Calculated properties

Q: What does DFT-HSE06 give for the yttrium bismuth oxide YBiO₄ in C2/c, no. 15?
A: The calculated smallest direct gap is 2.563 eV and the hole mass (harmonic mean over directions) is 4.104 m_e.

Task: estimate the DFT-HSE06 result for AlB₃As₂P₂ in Fmm2, no. 42.
Answer: calculated band gap 1.29 eV

Q: What does r2SCAN+D3(BJ) give for HfMo3S5Te3 in P3m1?
A: The volume is 21.1 Å³ per atom.

Q: What does PET-OMat-S (machine-learned potential) give for the palladium telluride Pd₈Te in I4/mmm, no. 139 (uniaxial strain ε = -1% along [001]) (remark: without LO-TO splitting)?
A: The top optical phonon is 178 cm⁻¹.

Task: estimate the DFT-r2SCAN result for Ga₂BAs₃ in I4̄m2, no. 119 (-1.5% biaxial strain parallel to (001)).
Answer: strain normal to the (001) plane 1.049 %

Q: What does DFT-HSE06 give for Nb2Cr3Mo in R-3m?
A: The calculated band gap is 0.00 eV.

Q: What does DFT-r2SCAN give for Cd₅S₃Te₂ in I4̄m2, no. 119 (uniaxial strain ε = -0.75% along [001]) (remark: without LO-TO splitting)?
A: The top optical phonon is 266 cm⁻¹.

Task: estimate the DFT-r2SCAN result for intermetallic Zn₅AuCu₂ in I4/mmm, no. 139 (in the Pd₅AuCu₂ lattice) (remark: doubtful).
Answer: resistivity from phonons at 300 K (in the basal plane) 7.239 μΩ cm, electron-phonon coupling constant λ 0.458 and electrons' mean free path at 300 K 12.94 nm

Task: estimate the PET-OMAD-S+D3(BJ) (machine-learned potential) result for the strontium titanium zirconium oxide Sr₃Ti₂ZrO₉ in P3̄m1, no. 164 (+1.2% biaxial strain parallel to (0001)).
Answer: energy relative to the unstrained cell 3.541 meV/atom and mean in-plane stress, positive in tension 3.821 GPa

Q: What does DFT-PBEsol give for intermetallic HfPdAgAl in F4̄3m, no. 216 (external pressure of 5 GPa)?
A: The volume is 16.1 Å³ per atom.

Q: What does BLYP give for the magnesium silicide MgSi₄ in I4/m, no. 87?
A: The energy of formation is 0.54 eV per atom.

Task: estimate the DFT-PBEsol result for CuInAlGa₃O₈ in R3m, no. 160.
Answer: calculated band gap 0.00 eV